With DFT (r2SCAN), we obtain for rhombohedral NpNbO$_6$ in R$\bar{3}$, #148 a ΔE$_f$ of -2.63 eV per atom.